DFT results

Task: estimate the SevenNet-0 (machine-learned potential) result for a neutral O_i center in Sr2Sb2O2S3 [C2/m] (27-atom supercell, elemental reference states).
Answer: E_form -1.13 eV

Q: What does optB88-vdW give for a neutral Va_Ge center (site 1 of 2) in Si4CGe3 [P-4m2] (64 atoms per supercell)?
A: The DOS within ~0.4 eV of EF is 0.098 states/eV per atom.